Simulation summary

Task: estimate the DD-PBE0 on HSE06 geometries result for an Au_Si center in β-silicon nitride in P63/m (spin-1/2 center with charge -2 and roughly C1 symmetry).
Answer: combined contribution of all gold atoms to the net spin magnetisation 0.48 electrons, combined contribution of all nitrogen atoms to the net spin magnetisation 0.48 electrons and combined contribution of all silicon atoms to the net spin magnetisation 0.04 electrons

Q: What does r²SCAN on HSE06 geometries give for the O_i-Au_Si associate in silicon-I (Q = 0, S = 1/2, point group ~Cs)?
A: The combined contribution of all gold atoms to the net spin magnetisation is 0.16 electrons, the combined contribution of all oxygen atoms to the net spin magnetisation is 0.00 electrons and the combined contribution of all silicon atoms to the net spin magnetisation is 0.84 electrons.